{"compound": "gaseous Cu(dmap)", "system": "name: (1-dimethylamino-2-propoxo)copper", "method": "binary-encounter-Bethe (BEB) theory on G0W0 levels//ωB97X-D3(BJ)", "remark": "not checked against measurements", "total ionization cross section at an incident electron energy of 8 eV [Å²]": 0.0810, "total ionization cross section at an incident electron energy of 10 eV [Å²]": 0.611, "total ionization cross section at an incident electron energy of 12 eV [Å²]": 1.40, "total ionization cross section at an incident electron energy of 15 eV [Å²]": 3.41, "total ionization cross section at an incident electron energy of 20 eV [Å²]": 7.88, "total ionization cross section at an incident electron energy of 30 eV [Å²]": 14.7}
{"compound": "gaseous TiMe3", "system": "name: trimethyltitanium", "method": "binary-encounter-Bethe (BEB) theory on G0W0 levels//ωB97X-D3(BJ)", "remark": "not checked against measurements", "total ionization cross section at an incident electron energy of 8 eV [Å²]": 0.0222, "total ionization cross section at an incident electron energy of 10 eV [Å²]": 0.309, "total ionization cross section at an incident electron energy of 12 eV [Å²]": 1.15, "total ionization cross section at an incident electron energy of 15 eV [Å²]": 2.94, "total ionization cross section at an incident electron energy of 20 eV [Å²]": 6.41, "total ionization cross section at an incident electron energy of 30 eV [Å²]": 11.0}
{"compound": "gaseous MoCp2F2", "system": "name: bis(cyclopentadienyl)difluoromolybdenum", "method": "binary-encounter-Bethe (BEB) theory on G0W0 levels//ωB97X-D3(BJ)", "remark": "not checked against measurements", "total ionization cross section at an incident electron energy of 8 eV [Å²]": 0.292, "total ionization cross section at an incident electron energy of 10 eV [Å²]": 0.914, "total ionization cross section at an incident electron energy of 12 eV [Å²]": 2.20, "total ionization cross section at an incident electron energy of 15 eV [Å²]": 5.30, "total ionization cross section at an incident electron energy of 20 eV [Å²]": 11.8, "total ionization cross section at an incident electron energy of 30 eV [Å²]": 21.4}
{"compound": "gaseous V(NHMe)4", "system": "name: tetrakis(methylamido)vanadium", "method": "binary-encounter-Bethe (BEB) theory on Hartree-Fock orbitals with an ωB97M-V threshold", "remark": "not checked against measurements", "total ionization cross section at an incident electron energy of 8 eV [Å²]": 0.0481, "total ionization cross section at an incident electron energy of 10 eV [Å²]": 0.355, "total ionization cross section at an incident electron energy of 12 eV [Å²]": 1.37, "total ionization cross section at an incident electron energy of 15 eV [Å²]": 3.37, "total ionization cross section at an incident electron energy of 20 eV [Å²]": 8.42, "total ionization cross section at an incident electron energy of 30 eV [Å²]": 16.0}
{"compound": "gaseous NbBr4", "system": "name: niobium tetrabromide", "method": "binary-encounter-Bethe (BEB) theory on G0W0 levels//ωB97X-D3(BJ)", "remark": "not checked against measurements", "total ionization cross section at an incident electron energy of 8 eV [Å²]": 0.0157, "total ionization cross section at an incident electron energy of 10 eV [Å²]": 0.217, "total ionization cross section at an incident electron energy of 12 eV [Å²]": 0.993, "total ionization cross section at an incident electron energy of 15 eV [Å²]": 4.93, "total ionization cross section at an incident electron energy of 20 eV [Å²]": 10.6, "total ionization cross section at an incident electron energy of 30 eV [Å²]": 17.2}
{"compound": "gaseous HfCl2(OtBu)", "system": "name: (tert-butoxo)dichlorohafnium", "method": "binary-encounter-Bethe (BEB) theory on G0W0 levels//ωB97X-D3(BJ)", "remark": "not checked against measurements", "total ionization cross section at an incident electron energy of 8 eV [Å²]": 0.129, "total ionization cross section at an incident electron energy of 10 eV [Å²]": 0.466, "total ionization cross section at an incident electron energy of 12 eV [Å²]": 0.930, "total ionization cross section at an incident electron energy of 15 eV [Å²]": 3.75, "total ionization cross section at an incident electron energy of 20 eV [Å²]": 9.42, "total ionization cross section at an incident electron energy of 30 eV [Å²]": 17.1}
{"compound": "gaseous Cr(CO)4", "system": "name: tetracarbonylchromium", "method": "binary-encounter-Bethe (BEB) theory on G0W0 levels//ωB97X-D3(BJ)", "remark": "not checked against measurements", "total ionization cross section at an incident electron energy of 8 eV [Å²]": 0.0325, "total ionization cross section at an incident electron energy of 10 eV [Å²]": 0.642, "total ionization cross section at an incident electron energy of 12 eV [Å²]": 1.23, "total ionization cross section at an incident electron energy of 15 eV [Å²]": 2.08, "total ionization cross section at an incident electron energy of 20 eV [Å²]": 5.02, "total ionization cross section at an incident electron energy of 30 eV [Å²]": 10.0}